First-principles data

compound  space group  system  theory  remark  result
La6Cu3Ni  No. 38  +0.5% axial strain in the [010] direction  PET-OMAD-S (machine-learned potential)  without LO-TO splitting  highest-frequency Γ mode without LO–TO splitting 129 cm-1
K2CdGeS4  C2  on the lattice of K2CdSnS4  GGA-PBEsol  -  εs 11.3
NaMnSb  No. 129  -1.5% axial strain in the [100] direction  B3LYP  -  magnetic moment per atom 0.00 μB/atom
Bi4TeSO12  No. 21  -  GGA-PBEsol  -  εs 42.6
Ti3SnC  No. 221  -  r²SCAN  -  crystal density 6.000 g/cm3; mean nearest-neighbor separation 2.293 Å; lattice parameter along the a axis 4.234 Å; mean Sn-site bond distance (CN = 12) 2.994 Å
magnesium boron nitride  No. 123  -1.2% axial strain in the [001] direction  r²SCAN  -  lowest zone-center optical phonon frequency (negative if imaginary) 152.6 cm-1; average lattice thermal conductivity at 300 K 16.50 W m-1 K-1; 300 K lattice thermal conductivity (LTC) transverse to the c axis 19.48 W m-1 K-1; direction-averaged lattice contribution to the thermal conductivity at 300 K with every element isotopically pure 17.04 W m-1 K-1
SrMgAu2In2  No. 164  -  r²SCAN  without LO-TO splitting  highest-frequency Γ mode without LO–TO splitting 189 cm-1
ordered Zr0.5Ti0.5Se2  No. 10  biaxial ε∥ = -1.5%, (100) plane  r²SCAN+D3(BJ)  -  calculated electronic band gap 0.00 eV